First-principles data

Within RPBE on rescaled r2SCAN geometries, the Cl_Cu-O_i pair in Cu (No. 225) (108-atom host supercell) (remark: not checked against measurements) is found to have an Eb of the most stable configuration found (Eb > 0 for attraction) of 0.444 eV.
Within r2SCAN+rVV10, In- and Nb-codoped o-HfO2 (Pca2₁), In at 12.5% and Nb at 12.5% of the cation sublattice (cell and ions relaxed to zero stress, single Hf24In4Nb4O64 SQS cell, single-domain state, 1 along the long axis, 3 along P measured from the fluorite phase) (remark: not checked against measurements) is found to have a C11 of 344 GPa, a C22 of 392 GPa, a C33 of 382 GPa, a C23 of 129 GPa, a C13 of 97 GPa and a C12 of 135 GPa.
A vacancy of O in rutile GeO2 (P42/mnm) (charge +1, spin 1/2, about C2v symmetry, nucleus: O with 3 Ge at 1.88 to 1.91 Å, 1.88 Å from the atom with the most spin, mean of 2 alike) was studied in DD-PBE0 on HSE06 geometries (remark: this charge is never the stable one), where its ¹⁷O isotropic hyperfine coupling constant equals -24.6 MHz, its electron–nuclear dipolar coupling constant T for ¹⁷O (A∥ = A_iso + 2T) equals -3.77 MHz, its oxygen-17 quadrupole coupling constant (QCC) equals 8.36 MHz and its local spin population from Voronoi analysis equals 0.024 electrons.
Within scalar-relativistic r2SCAN, an isolated pair of neutral Sc and Cr atoms (lowest electronic state found, spin-unrestricted) is found to have a total spin squared ⟨S²⟩ at an interatomic distance of 1.8 Å of 4.08 and a total spin squared ⟨S²⟩ at an interatomic distance of 2 Å of 4.60.
Within one-shot HSE06 on r2SCAN+rVV10 orbitals and geometries, a free-standing (-101) film of 12 cation layers cut from monoclinic (P21/c) HfO2 (bare) (remark: not checked against measurements) is found to have a γ_surf (mean of both faces) of 1.47 J/m^2 and an energy measured from that of the bulk P21/c monoclinic structure of 265.0 meV per cation.
an adsorbed CN layer on the Si-terminated (210) surface of TiSi (lattice constants b < c < a) (0.97 nm² surface supercell) was studied in rev-vdW-DF2 (remark: not checked against measurements), where its average formation energy per adsorbate at a coverage of 1.0 nm⁻², relative to gas-phase CH4, NH3 and H2 equals 1.91 eV, its average formation energy per adsorbate at a coverage of 2.1 nm⁻², relative to gas-phase CH4, NH3 and H2 equals 1.98 eV, its average formation energy per adsorbate at a coverage of 3.1 nm⁻², relative to gas-phase CH4, NH3 and H2 equals 2.14 eV, its average formation energy per adsorbate at a coverage of 4.1 nm⁻², relative to gas-phase CH4, NH3 and H2 equals 2.24 eV, its average formation energy per adsorbate at a coverage of 6.2 nm⁻², relative to gas-phase CH4, NH3 and H2 equals 2.41 eV and its average formation energy per adsorbate at a coverage of 8.2 nm⁻², relative to gas-phase CH4, NH3 and H2 equals 2.57 eV.
Ti at the Σ5 (310)[001] symmetric tilt grain boundary in bcc Mo (one solute atom per 0.78 nm²) was studied in DFT (PBEsol) (remark: only its sign in r2SCAN was checked against measurements), where its Rice-Wang change in cleavage work per impurity atom (negative when embrittling), impurity at its minimum-energy site on either cleaved surface equals -0.47 eV.
the gas-phase dissociation ZnMe(OSiH3)⁺ → ZnMe⁺ + SiH3O was studied in ωB97M-V//ωB97X-D3(BJ) (remark: not checked against measurements), where its 0 K dissociation energy equals 2.07 eV.
amorphous indium tin zinc oxide with In:Sn:Zn = 1:1:1 was studied in DD-RSH-CAM (Thomas-Fermi range) (remark: a learned potential made the glass; not checked against measurements; this method's gaps are too wide, to judge by measurements on In-Ga-Zn oxides; larger cells give narrower gaps), where its calculated band gap including tail states equals 3.64 eV.
The point defect Li_i in ZnInGaO4 (No. 160) (ordered cell, q = +1, no phonon-electron scattering, n_def = 1e20 cm⁻³, isotropic average) was studied in r2SCAN + T-matrix and Boltzmann transport (remark: this method missed its lab check on dopants that give free carriers; the defect's scattering is probably a little low; the real, disordered material conducts heat much less well), where its phonon thermal conductivity at 300 K including only the defect's force-constant perturbation and not its mass equals 21.7 W m-1 K-1.
Within DFT (PBEsol), P21/c monoclinic Hf0.5Zr0.5O2 with cation-site Sc (6.25%) and anion-site F (3.12%) (zero pressure, one Hf15Zr15Sc2O62F2 SQS) (remark: not checked against measurements) is found to have a shortest edge length of the pseudo-cubic unit cell of 5.119 Å, a length of the middle pseudocubic axis of 5.181 Å and a longest edge of the pseudocubic cell of 5.290 Å.
Within r2SCAN+rVV10, the reaction HfCl4 → HfCl3* + Cl* on bare TiSi2 (C54) (001) (1.57 nm² surface unit cell) (remark: not checked against measurements; other bonds change too; the product is barely a minimum; the slab has a lower form) is found to have a ΔEr for forming the adsorbed products from the non-interacting reactants of -3.41 eV.
D011 NiAl3 was studied in rev-vdW-DF2, where its formation enthalpy equals -0.42 eV per atom. In the lab, it shows a formation enthalpy of -150.6 kJ/mol.
A surface Rh atom (bonded to 9 Rh, and to Cl of the adsorbate; 0.1 Å above the adsorbate-free surface's top heavy atom) beside intact adsorbed HCl on bare Rh(111) surface (at a coverage of 1.01/nm²) was studied in r2SCAN+rVV10 (remark: at best metastable, as a reacted form is lower), where its minimum bond distance r_min(Rh–Rh) equals 2.69 Å, its upper end of the Rh–Rh bond-length range equals 2.70 Å and its interatomic distance of the Rh-Cl bond (substrate to adsorbate) equals 2.52 Å.
O adsorbed on clean diamond C(100)-2×1 with unbuckled dimers, 15.8 atoms/nm² (surface unit cell of 1.01 nm²) was studied in rev-vdW-DF2//r2SCAN+rVV10 (remark: a rebuilt layer, which a real surface needn't reach; r2SCAN+rVV10 missed its lab check on level shifts; r2SCAN+rVV10's magnetism here may be an artefact), where its modification-induced vacuum level shift, measured against the potential deep inside the slab equals 2.78 eV.
the gas-phase reaction AlMe2(NHtBu) → AlMe2(NH2) + Me2C=CH2 was studied in r2SCAN-D4//PBE0-D3(BJ) (remark: not checked against measurements), where its ΔH^‡(298 K), single step equals 288.5 kJ mol⁻¹.
A Zn atom (bonded to 4 O; 2.62 Å from the defect) at an O vacancy holding two H (charge +2; as one H on metal and a hydroxyl; the missing O was bonded to 2 Ga and 1 Zn; nearest metals Ga at 1.8 Å, Zn at 1.9 Å, Ga at 2.0 Å, Ga at 3.2 Å and Ga at 3.4 Å) in a-InGaZnO (In:Ga:Zn = 1:1:4) was studied in DFT (r2SCAN) (remark: such values missed their lab check; a learned potential made the glass), where its ⁶⁷Zn NMR quadrupolar coupling parameter C_Q equals 19.3 MHz and its η (EFG) equals 0.24.
The reaction Si-O + H2O → Si-OH + H-O of one molecule with one Si-O bond in amorphous MgSiO3 network (single typical site: bond length 1.62 Å, Si under attack with 4 O neighbors, departing O with 2 Si neighbors and a bond angle of 122°) was studied in PBE0-D3(BJ) on r2SCAN+rVV10 geometries (remark: a learned potential made the glass), where its calculated band gap at Γ of the host cell before the molecule is added equals 6.20 eV and its calculated Γ–Γ gap of the periodic cell at the reactant-complex geometry equals 6.20 eV.
Within r2SCAN+rVV10//rev-vdW-DF2, the reaction Ta(NH)F4* → TaNF4* + H* on N-terminated ε-TaN(10-11) (remark: this method puts whole depositions too far uphill) is found to have an energy of reaction with all species adsorbed separately of -0.91 eV.
Within transition-state theory on rev-vdW-DF2//r2SCAN+rVV10, the reaction [C6H13S]* + Hf(NMe2)4 → NMe2* + [C6H13S]Hf(NMe2)3 (Hf(NMe2)4 = tetrakis(dimethylamido)hafnium) at a full inhibitor layer of hexanethiol (bound by HexSH → C6H13S* + ½ H2; 6.1 per nm²) on pristine W(110) (1.48 nm² surface unit cell, gas-phase pressure of 10 Pa) (remark: not checked against measurements; from a constrained structure, not a true saddle; with estimated vibrations) is found to have a log k (base 10, k in s⁻¹) for the surface reaction from the adsorbed state at 250 °C of -105.5.
Within DLPNO-CCSD(T)/CBS//B3LYP-D4 plus ωB97M-V/SMD solvation with no outer waters, the aqueous-phase ligand substitution [Zn(H2O)6]²⁺ + C2H2O2S²⁻ → [Zn(C2H2O2S)(H2O)4] + 2 H2O (ligand, in any protonation state: thioglycolate) (remark: the same calculation in ωB97M-V/SMD missed its lab check; the method's mean absolute error on like measurements is 9.5 log units) is found to have a log10 of the association constant at 25 °C of 23.7.
Within r2SCAN+rVV10, the reaction O-H* + Hf(NMe2)4 → O-Hf(NMe2)3* + HNMe2 (with further changes of bonds; Hf(NMe2)4 = tetrakis(dimethylamido)hafnium) on TiN(111), with a full layer of O in the places of the next N, and H on one O in three (0.93 nm² cell) (remark: not checked against measurements; other bonds change too; the gaseous product is hardly bound there) is found to have a ΔEr for forming the adsorbed products from the non-interacting reactants of -3.06 eV.
Within DFT (PBEsol), HfO2 (polar orthorhombic Pca2₁) doped with Ba on 3.12% of the cation sublattice and charge-balanced by vacancies on 1.56% of O sites (biaxially strained (+1%) (001) film, single Hf31BaO63 SQS, coherent polarization reversal through the tetragonal structure) (remark: not checked against measurements; the tetragonal structure is no minimum here, so the path may pass by others) is found to have a reaction energy of polarization switching, E_final − E_initial, without dopant rearrangement of 41.4 meV per formula unit and a ferroelectric polarization Ps along c, half of the total reversal 2P_s of 45.9 μC cm⁻².
The reaction Si-CH3 + H2O → Si-OH + CH4 of one molecule with one Si-CH3 bond in porous organosilicate glass (SiCOH) with two methyl groups to three Si (modelled as Si27C18O45H54) (lowest found in a search over such bonds) was studied in rev-vdW-DF2 on r2SCAN+rVV10 geometries (remark: the same calculation in r2SCAN+rVV10 missed its lab check on reaction energies; the glass is a bond-switching model), where its reaction energy (relative to the gas-phase molecule and pristine glass, by-product in the gas phase, negative if exothermic) equals -1.17 eV.